Calculated properties

At the PET-OMat-S (machine-learned potential) level, S$_{\mathrm{Te}}$ (site 2 of 2) in Ba4 Se1 Te3 (space group #47) (substituted fraction x = 1/12) shows an energy of substitution of -0.44 eV.
At the r2SCAN meta-GGA level, B$_{\mathrm{Al}}$ in Al1 Ga2 In1 Sb4 (space group #121) (substituted fraction x = 1/5) shows an energy of substitution of 1.83 eV.
At the PET-OMat-S (machine-learned potential) level, Pt$_{\mathrm{Ir}}$ in Fe3 Ir1 (space group #123) (substituted fraction x = 1/8) shows an energy of substitution of -0.13 eV.
At the r2SCAN meta-GGA level, Ca substituting for La in La3TiBi5 (space group P63/mcm) (1 in 12) shows an energy of substitution of 0.76 eV.
According to BEEF-vdW, Pd$_{\mathrm{Pt}}$ in Ni1 Pt1 Sr6 (space group #163) (substituted fraction x = 1/4) has an energy of substitution of 0.70 eV.
According to MACE-MPA-0 (machine-learned potential), Hg substituting for Al (5-fold site) in CaPt4Al6 (space group P-6m2) (1 in 18) has an energy of substitution of 1.95 eV.
According to DFT-LDA, Al substituting for Zn (site 1 of 2) in CdZn2Se3 (space group P3m1) (1 in 8) (remark: doubtful: it includes the strain energy of another functional's geometry) has an energy of substitution of 0.64 eV.
At the PET-OMat-S (machine-learned potential) level, Ba substituting for Rb (site 1 of 2) in Rb2InBiBr6 (space group R3) (1 in 6) shows an energy of substitution of -0.99 eV.
According to DFT (PBEsol), Sb$_{\mathrm{Se}}$ in Cu1 In5 S4 Se4 (space group #111) (substituted fraction x = 1/8) has an energy of substitution of 1.58 eV.
At the PET-MAD-S 1.6 (machine-learned potential) level, Au$_{\mathrm{Ir}}$ in Ir1 Ru1 Y4 (space group #15) (substituted fraction x = 1/4) shows an energy of substitution of 0.21 eV.
At the HSE06 hybrid DFT level, Nb$_{\mathrm{Ga}}$ in wurtzite GaP (space group #186) (substituted fraction x = 1/18) (remark: doubtful: it includes the strain energy of another functional's geometry) shows an energy of substitution of 1.54 eV.
According to MS-B86bl, Se$_{\mathrm{As}}$ (site 2 of 3) in As7 In8 Sb1 (space group #146) (substituted fraction x = 1/14) (remark: doubtful: it includes the strain energy of another functional's geometry) has an energy of substitution of -0.15 eV.
According to r²SCAN+SOC, Ag substituting for Au in Ti4AuC2As (space group P-6m2) (1 in 4) has an energy of substitution of 0.89 eV.
At the DFT-LDA level, As$_{\mathrm{S}}$ (site 2 of 4) in Mo3 S4 Se4 Sn1 (space group #156) (substituted fraction x = 1/12) (remark: doubtful: it includes the strain energy of another functional's geometry) shows an energy of substitution of 1.68 eV.
According to DFT-LDA, C$_{\mathrm{P}}$ (next to 1 Ga and 3 In) in Ga2 In1 P3 (space group #31) (substituted fraction x = 1/12) has an energy of substitution of 2.87 eV.
According to r²SCAN+D4, Ba$_{\mathrm{Sr}}$ (next to 4 Ag and 3 Ga) in Ag1 Ga1 Sr2 (space group #38) (substituted fraction x = 1/12) has an energy of substitution of 0.11 eV.
At the WC level, W$_{\mathrm{Ti}}$ in tausonite (SrTiO$_{3}$) (substituted fraction x = 1/8) (remark: doubtful: it includes the strain energy of another functional's geometry) shows an energy of substitution of 3.54 eV.
According to r²SCAN+D3(BJ)-ATM, Nb$_{\mathrm{W}}$ in O6 Ti2 W1 (space group #21) (substituted fraction x = 1/4) (remark: doubtful: it includes the strain energy of another functional's geometry) has an energy of substitution of -2.90 eV.
According to HSE06 hybrid DFT, Ag$_{\mathrm{Cu}}$ (site 2 of 5) in Cu10 Sr1 Zr1 (space group #47) (substituted fraction x = 1/20) has an energy of substitution of -0.07 eV.
At the DFT-LDA level, C$_{\mathrm{Se}}$ in 2H-ZnSe (substituted fraction x = 1/18) (remark: doubtful: it includes the strain energy of another functional's geometry) shows an energy of substitution of 5.60 eV.
According to HSE06 hybrid DFT, Al$_{\mathrm{Zn}}$ in La3 Sr1 Zn2 (space group #123) (substituted fraction x = 1/8) (remark: doubtful: it includes the strain energy of another functional's geometry) has an energy of substitution of -0.26 eV.
At the GAM level, Br substituting for Te (site 1 of 2) in Cu2CdGeSTe3 (space group Cm) (1 in 12) (remark: doubtful: it includes the strain energy of another functional's geometry) shows an energy of substitution of -0.37 eV.
At the r2SCAN meta-GGA level, Au$_{\mathrm{V}}$ in Mg1 O4 V2 (space group #141) (substituted fraction x = 1/8) shows an energy of substitution of 6.72 eV.
According to DFT (PBEsol), In$_{\mathrm{Al}}$ in Al1 Mn1 (space group #123) (substituted fraction x = 1/16) has an energy of substitution of 1.35 eV.